Simulation summary

Within r2SCAN on HSE06 geometries, Cd replacing Si in 4H-silicon carbide (4H polytype, charge 0, spin 1, on the hexagonal site of Si, about Cs symmetry, nucleus: C with 3 Si at 1.84 to 1.86 Å and 1 Cd at 2.20 Å, with the most spin, mean of 3 alike) is found to have a net spin on the atom (in its Voronoi cell) of 0.390 electrons.
Within PBEsol on HSE06 geometries, Pd replacing Hf in monoclinic hafnium oxide [P21/c] (charge +1, spin 1/2, about C1 symmetry, nucleus: Hf with 7 O at 2.04 to 2.32 Å, 2.32 Å from the atom with the most spin) is found to have a net spin on the atom (in its Voronoi cell) of -0.008 electrons.